Formula & Symmetry & Case & Method & Result \\
\hline
SnSb$_2$O$_6$ & R3, #146 & uniaxially strained by +1.5% along [11$\bar{2}$0] & MACE-MPA-0+D3(BJ) (machine-learned potential) & strain energy E$_s$ -0.264 meV per atom; applied uniaxial stress (σ > 0 for tension) -0.265 GPa \\
HgZn2SeTe2 & P3m1 & +4.5% biaxial strain in the (10-10) plane & PET-OMAD-S (machine-learned potential) & strain energy E$_s$ 27.60 meV per atom; mean in-plane stress (negative in compression) 3.355 GPa \\
Tl2CrMnCl6 & P4/mmm & -3% uniaxial strain along [100], other dimensions held & PET-OMat-S (machine-learned potential) & strain energy E$_s$ 4.541 meV per atom; applied uniaxial stress (σ > 0 for tension) -2.015 GPa \\
InGa4As2Sb3 & R3m & +1% biaxial strain in the (0001) plane & PET-OMat-S (machine-learned potential) & strain energy E$_s$ 1.895 meV per atom; mean in-plane stress (negative in compression) 1.042 GPa \\
Sn3Si5 & Cm & -3.6% uniaxial strain along [100] & DFT-LDA & strain energy E$_s$ 12.66 meV per atom; applied uniaxial stress (σ > 0 for tension) -4.543 GPa \\
ZrTi$_3$Ge$_4$Si$_4$ & C2, #5 & uniaxial ε_[001] = +1%, ε$_⊥$ = 0 & PET-MAD-S 1.6 (machine-learned potential) & strain energy E$_s$ 1.387 meV per atom; applied uniaxial stress (σ > 0 for tension) 2.818 GPa \\
WN & P6$_3$mc, #186 & ε$_{biax}$ = +4.5% in the (0001) plane, all other strains zero & PET-OMAD-S (machine-learned potential) & strain energy E$_s$ 68.70 meV per atom; mean in-plane stress (negative in compression) 20.23 GPa \\
wurtzite AlN & P6$_3$mc, #186 & -0.5% (0001) biaxial strain & MEAM (force field) & strain energy E$_s$ 0.582 meV per atom; mean in-plane stress (negative in compression) -1.815 GPa \\
Pb2ZrTiO6 & P4mm & -1.5% biaxial strain in the (001) plane & GGA-PBEsol & strain energy E$_s$ 3.653 meV per atom; mean in-plane stress (negative in compression) -2.719 GPa \\
Mo6SnS8 & R-3 & +1.6% biaxial strain in the (10-10) plane, other dimensions held & SevenNet-0 (machine-learned potential) & strain energy E$_s$ 4.105 meV per atom; mean in-plane stress (negative in compression) 2.050 GPa \\
Al$_2$PAs & P$\bar{4}$m2, #115 & shear strain of +3% between the [001] and [110] directions & r²SCAN & strain energy E$_s$ 3.813 meV per atom; tangential stress 1.881 GPa \\
Cu$_2$O & Pn$\bar{3}$m, #224 & -0.75% (001) biaxial strain & BLYP & strain energy E$_s$ 0.296 meV per atom; mean in-plane stress (negative in compression) -0.443 GPa \\